Simulation summary

rev-vdW-DF2//r²SCAN+rVV10 run on NiAl(110) slab, initially bare, with I surface coverage of 1.1 atoms per square nanometre, removal of one surface atom as Ni(g), periodic surface cell, 0.92 nm² in area (remark: not checked against measurements; an upper bound) finished: removal energy at the easiest site found, with any ligands taken from the surface = 5.63 eV
rev-vdW-DF2 with HSE06 band edges run on α-arsenic telluride (C2/m, #12), point defect Hf(As), Wyckoff position 4i, 6-fold coordinated by Te at 2.87 Å on average, Δμi = 0 for all elements (elemental references) (remark: not checked against measurements) finished: E_form (EF at midgap) = -1.99 eV, q minimizing the formation energy E_f(q) at EF = Eg/2 above the VBM = 1 e
r²SCAN+rVV10 run on Al(100) + 18.9 Cl/nm² (adsorbed on the bare surface), reaction Cl(g) → Cl(surface), periodic surface cell, 1.27 nm² in area (remark: this method missed its lab check; a rebuilt layer, which a real surface needn't reach) finished: coverage-averaged reaction energy, 0 → this coverage = -3.58 eV
r2SCAN run on copper, Zn(Cu)–V(Cu) center, in the most stable geometry along its diffusion pathway (remark: a rival form or path lies close; the same calculation in PBEsol missed its lab check) finished: P_min, lowest principal value of the elastic dipole tensor Pij (P > 0 for expansion) = -2.5 eV, intermediate principal elastic dipole component (sign convention: positive = expansive) = -2.1 eV, elastic dipole tensor, max. principal value (> 0 for expansion) = -1.8 eV
harmonic transition-state theory on r²SCAN+rVV10//rev-vdW-DF2 run on splitting of chemisorbed WOCl₂ into adsorbed WCl₂ and an oxygen adatom on Si-terminated WSi₂(112) with the tetragonal structure (remark: the same calculation in rev-vdW-DF2 missed its lab check on barriers; the surface itself rearranges) finished: log10 kb (s⁻¹ per site, unit coverages) at 300 °C = 1.0
ωB97M-V//PBE0-D3(BJ) run on gaseous Ir(thd)(C2H4)2, thd: 2,2,6,6-tetramethyl-3,5-heptanedionato finished: spin multiplicity 2S+1 of the electronic ground state = 1
r²SCAN+rVV10 run on Hf₀.₅Zr₀.₅O₂ in the tetragonal P42/nmc phase with 9.38% titanium substitution on the cation sublattice, zero pressure, one Zr₁₅Hf₁₄Ti₃O₆₄ SQS (remark: the tetragonal cell is distorted, and is tetragonal only on average) finished: average transverse effective charge Z*T of Ti = 5.13 e, average transverse effective charge Z*T of Hf = 5.32 e, average transverse effective charge Z*T of Zr = 5.39 e, average transverse effective charge Z*T of O = -2.67 e
rev-vdW-DF2 run on adsorbed PF₃ on the Al/Rh-terminated (110) surface of RhAl, slab area 1.01 × 10⁻¹⁴ cm² per cell (remark: not checked against measurements; a forced packing, past saturation) finished: average adsorption energy per adsorbate at a coverage of 6.9 nm⁻² (negative if bound) = -0.66 eV, average adsorption energy per adsorbate at a coverage of 7.9 nm⁻² (negative if bound) = 0.09 eV
r²SCAN+rVV10//rev-vdW-DF2 run on the reaction RhCl(PF3)2* + AlH2* → Rh(PF3)2* + AlH2Cl* on Rh(111) (remark: this method puts whole depositions too far uphill; a bond is so stretched that an adsorbate may be little more than its pieces; the slab's lower magnetic state isn't used) finished: energy of reaction with all species adsorbed separately = -0.63 eV
HSE06 on r²SCAN+rVV10 geometries run on monoclinic (P21/c) ZrO2 with Mg on 3.12% of the cation sites and compensating vacancies on 1.56% of the O sites, clamped to the polar phase's (001) plane at -1% biaxial strain, in its own lowest orientation, one quasi-random Zr31MgO63 cell (remark: not checked against measurements) finished: highest occupied level relative to that of the polar Pca2_1 film, aligned at the anions = -0.11 eV, conduction-band offset relative to the polar Pca21 film (anion-aligned) = -0.06 eV
transition-state theory on r²SCAN+rVV10 (no better than guessing on published processes) run on bare Ru(0001) as against amorphous TiO₂ with 4.1 × 10¹⁴ OH/cm², initial uptake of bis(ethylcyclopentadienyl)ruthenium after the inhibitor acetic acid (100 Pa; a layer with a one-molecule gap in each cell wherever it stays), at 10 Pa precursor (remark: this method missed its lab check on sticking probabilities; first steps on ideal surfaces, not a film's selectivity; one patch of a glass that a learned potential made; this approach missed its lab check on selectivity; uptake on Ru(0001) is rough; uptake on TiO2 is rough) finished: log10 of the ratio of the uptake rate on Ru(0001) to that on TiO₂ at 150 °C = 10.9, log10 of the ratio of the uptake rate on Ru(0001) to that on TiO₂ at 250 °C = 9.2, log10 of the ratio of the uptake rate on Ru(0001) to that on TiO₂ at 350 °C = 7.5
ωB97X-D3(BJ) run on reactant complex of the gas-phase reaction Mo(cyclo[CH2CHCHCHCHCHCH])(CO)2 + SiH3OH → MoH(cyclo[CH2CHCHCHCHCHCH])(OSiH3)(CO)2, singlet; second reactant: a molecular model of a lone silanol, in its smallest model; surface modeled: silica finished: length of the H–O bond that is cleaved in the reaction = 0.96 Å, hydrogen-oxygen bond order from Mayer analysis for the bond that the reaction breaks = 0.94, distance between the Mo and H atoms that become bonded in the reaction = 3.75 Å, Mayer bond order of the Mo–H bond formed in the reaction = 0.00, distance between the Mo and O atoms that become bonded in the reaction = 3.48 Å, Mayer bond order of the Mo–O bond formed in the reaction = 0.00
optB88-vdW//r²SCAN+rVV10 run on clean molybdenum (110) surface, inhibitor layer of pyrrole (bound by pyrrole → C4H4N* + ½ H2), 1.54 nm² of surface per supercell (remark: r2SCAN+rVV10 missed its lab check on layers' densities and losses) finished: reaction energy per added molecule from 0 to 0.7 per nm² = -1.84 eV, reaction energy per added molecule from 0.7 to 1.3 per nm² = -1.90 eV, reaction energy per added molecule from 1.3 to 2 per nm² = -1.98 eV, reaction energy per added molecule from 2 to 2.6 per nm² = -1.84 eV, reaction energy per added molecule from 2.6 to 3.3 per nm² = -1.26 eV, reaction energy per added molecule from 3.3 to 3.9 per nm² = -0.56 eV
HSE06 run on tetragonal (P42/nmc) ZrO2 with Zn on 6.25% of the cation sites and compensating vacancies on 3.12% of the O sites, stress-free, one quasi-random Zr30Zn2O62 cell (remark: not checked against measurements) finished: orientationally averaged ε∞ = 4.63
r2SCAN run on amorphous InGaZnO4 of low density (4.75 g/cm³), 10 O atoms (those within 4 Å of the defect) at an O vacancy (charge 0; the missing O was bonded to 1 In and 3 Zn; nearest metals Zn at 1.6 Å, In at 1.6 Å, Zn at 2.3 Å, Zn at 3.0 Å and Zn at 3.1 Å) (remark: not checked against measurements; a learned potential made the glass; includes a lasting rearrangement of the glass) finished: mean O 1s binding energy shift in the initial-state approximation, relative to the same atoms without the defect = 0.05 eV
HSE06 run on corundum-type gallium oxide, point defect Naᵢ, chemical potentials referenced to the elemental phases (remark: a lower state may be missing; not checked against measurements) finished: E_form (EF at midgap) = 0.70 eV, q minimizing the formation energy E_f(q) at EF = Eg/2 above the VBM = 1 e, E_f(q = +1, EF = E_VBM) = -1.62 eV
r2SCAN run on gallium arsenide, point defect Si(As), charge -1, atom: Ga with 1 Si at 2.37 Å and 3 As at 2.47 Å, 2.4 Å from the defect finished: Ga Bader charge q (ground state) = 0.49 e, defect-induced change in the Bader charge on gallium = -0.18 e
PBEsol (partly with r²SCAN force constants) + T-matrix and Boltzmann transport run on rutile tin dioxide (P4₂/mnm, #136), point defect As(Sn), q = +1, without phonon-carrier scattering, orientational average (remark: the same calculation in r2SCAN missed its lab check on dopants that give free carriers; the defect's scattering is probably a little low) finished: defect concentration for a 10% reduction in lattice thermal conductivity at 300 K = 6.5e+19 cm^-3
r2SCAN run on Σ17 (410)[001] symmetric tilt grain boundary in diamond-structure silicon (remark: from thin grains and few k-points, so it can be tenths of an eV off) finished: EHO − E_VBM(bulk) = -0.19 eV, lowest unoccupied level relative to the bulk conduction band minimum = 0.19 eV
r2SCAN run on interstitial oxygen in amorphous indium gallium oxide (In:Ga = 1:1), at a site where it rests at charge 0 as a peroxide ion, with O bonded to Ga at 1.93 Å, Ga at 1.94 Å, and O bonded to Ga at 1.98 Å, In at 2.15 Å, Fermi level at the conduction band minimum, against ½O2 (remark: a learned potential made the glass; not checked against measurements, and a related check on crystals missed; one site in one model) finished: ΔEf (charge 0) = 1.03 eV
r²SCAN+rVV10//rev-vdW-DF2 run on Ru(cyclo[CCHCHCHCH])(CH3)(CO)2 adsorbed on Ru(0001) (remark: the same calculation in rev-vdW-DF2 missed its lab check) finished: E_f (vs. Ru(s), CH₄(g), H₂O(g), H₂(g)) = 7.60 eV
rev-vdW-DF2 run on Mn_Ta defect 2.2 Å below the Ta(110) surface (remark: this method missed its lab check on pure metals; a lower magnetic state may have been missed; reference state: a lower magnetic state may have been missed) finished: impurity segregation energy, E(this site) − E(same site type 4.6 Å deep) = 0.11 eV
r²SCAN+rVV10 on rescaled r²SCAN geometries run on Os (P63/mmc), interstitial O, under 1 bar of O2, if no compound forms (remark: the same calculation in r2SCAN missed its lab check on heats of solution) finished: common logarithm of the equilibrium O-to-host atom ratio in solid solution at 100 °C = -39.1, common logarithm of the equilibrium O-to-host atom ratio in solid solution at 400 °C = -23.8, common logarithm of the equilibrium O-to-host atom ratio in solid solution at 800 °C = -16.7
ωB97M-V/SMD//B3LYP-D4 run on third transition state in the aqueous cleavage of the Si-Si bond of SiH2(OH)-SiF3 (a cluster model of silicon) by HF2⁻, 3 further explicit waters, etchant at 1 mol/L, associative path; at this point: Si-F forms and H transfer finished: central Si atomic charge (IAO) = 1.43 e, leaving-silicon IAO charge = 0.97 e, Wiberg index for the partially formed Si-F bond = 0.19